First-principles data

BaPbAl₄O₈ in Ama2 by DFT-r2SCAN => V/N 14.7 Å^3/atom